Calculations on a neutral Ag vacancy in Ag2O3 (Fdd2) (30-atom cell) with GGA-PBEsol yield a total magnetization of the cell of 3.001 Bohr magnetons. With r²SCAN, we obtain for Eu incorporated on the K sublattice (EuK) in MgK2H4 (I4/mmm, No. 139) (+3.6% biaxial strain in the (001) plane, 1/18 doping) (remark: doubtful) a total magnetization of the cell of 7.33 Bohr magnetons and a maximum local spin moment of 6.692 Bohr magnetons. With GGA-PBEsol, we obtain for P substituting for Te in wurtzite MgTe (P63mc) (1 in 18) (remark: doubtful) a total magnetization of the cell of 0.221 Bohr magnetons and a maximum local spin moment of 0.035 Bohr magnetons. With HSEsol, we obtain for a neutral N monovacancy (VN) (site 1 of 2) in β-germanium nitride (P63/m, No. 176) (supercell of 28 atoms) (remark: doubtful) a total magnetization of the cell of 0.250 Bohr magnetons and a maximum local spin moment of 0.036 Bohr magnetons. Calculations on a neutral N monovacancy (VN) (next to 3 Al and 1 Sc) in Al2InScN4 (P3m1, No. 156) (supercell of 32 atoms) with r²SCAN0 (remark: doubtful) yield a total magnetization of the cell of 0.500 Bohr magnetons and a maximum local spin moment of 0.068 Bohr magnetons. With GGA-PBEsol, we obtain for Sr substituting for K in KCrS2 (R-3m) (1 in 7) a total magnetization of the cell of 20 Bohr magnetons and a maximum local spin moment of 2.676 Bohr magnetons. Calculations on neutral Se on the In site (SeIn) (site 5 of 5) in Ga3In5Se5S3 (P1, No. 1) (supercell of 32 atoms) with PBE+D3(BJ) yield a total magnetization of the cell of 1 Bohr magnetons and a maximum local spin moment of 0.239 Bohr magnetons. Calculations on a neutral P monovacancy (VP) in a sheet of boron phosphide (supercell of 32 atoms) with GGA-PBE yield a total magnetization of the cell of 1 Bohr magnetons and a maximum local spin moment of 0.056 Bohr magnetons. With GGA-PBE, we obtain for a neutral Ba monovacancy (VBa) in barium selenide (I4/mmm, No. 139) (biaxial ε_∥ = -0.75% on (001), 32 atoms/cell) (remark: doubtful: the moment doesn't fit the electron count, so bands are partly filled on this k-mesh) a total magnetization of the cell of 1.216 Bohr magnetons and a maximum local spin moment of 0.100 Bohr magnetons. With revTPSS, we obtain for a neutral O monovacancy (VO) (next to 2 Ta) in yttrium tantalate (I-4m2, No. 119) (supercell of 30 atoms) (remark: doubtful) a total magnetization of the cell of 0.111 Bohr magnetons and a maximum local spin moment of 0.014 Bohr magnetons. Calculations on a neutral As monovacancy (VAs) (site 2 of 5) in Ga3In3As5Sb (P3m1, No. 156) (supercell of 48 atoms) with r²SCAN+D4 (remark: doubtful) yield a total magnetization of the cell of 0.494 Bohr magnetons and a maximum local spin moment of 0.052 Bohr magnetons. With LDA, we obtain for B incorporated on the C sublattice (BC) (site 1 of 6) in TiSi5C6 (P3m1, No. 156) (16.7% B doping) a total magnetization of the cell of 1 Bohr magnetons and a maximum local spin moment of 0.353 Bohr magnetons. Calculations on a neutral Ga monovacancy (VGa) in GaInTe2 (P-6m2, No. 187) (supercell of 32 atoms) with LDA (remark: doubtful) yield a total magnetization of the cell of 0.000 Bohr magnetons and a maximum local spin moment of 0.000 Bohr magnetons. Calculations on a neutral Na monovacancy (VNa) in sodium ferrite (C2/m, No. 12) (supercell of 32 atoms) with GGA-PBEsol yield a total magnetization of the cell of 3 Bohr magnetons and a maximum local spin moment of 3.510 Bohr magnetons. With GGA-PBE, we obtain for N substituting for O (3-fold site) in MgTiO3 (C2/m) (1 in 18) a total magnetization of the cell of 1 Bohr magnetons and a maximum local spin moment of 0.670 Bohr magnetons. Calculations on N incorporated on the C sublattice (NC) (site 1 of 6) in SnSi5C6 (P3m1, No. 156) (4.17% N doping) with r²SCANh (remark: doubtful) yield a total magnetization of the cell of 0.500 Bohr magnetons and a maximum local spin moment of 0.010 Bohr magnetons.